First-principles data

Within r2SCAN+rVV10 with HSE06 band edges, a carbon atom occupying a tellurium lattice site in BiSbTe3 in No. 10 (an ordered alloy, on the 1a site with 4 Sb + 2 Bi neighbours at a mean 3.21 Å) (remark: a further charge may be stable; this method missed its lab check) is found to have a highest stable charge of 0.00 e and a lowest stable charge of -2 e.
A scandium atom occupying a titanium lattice site in tetragonal perovskite BaTiO3 was studied in r2SCAN with HSE06 band edges (remark: the perfect host is probably unstable at 0 K; this method missed its lab check), where its highest stable charge equals 1 e and its lowest stable charge equals -1 e.
Within r2SCAN with HSE06 band edges, a scandium atom occupying a zinc lattice site in cubic ZnS (remark: a further charge may be stable; this method missed its lab check) is found to have a highest stable charge of 1 e and a lowest stable charge of 0.00 e.
Within r2SCAN+rVV10 with HSE06 band edges, a silicon atom occupying an arsenic lattice site in Al4Sb3As in No. 215 (an ordered alloy) (remark: this method missed its lab check) is found to have a highest stable charge of 0.00 e and a lowest stable charge of -1 e.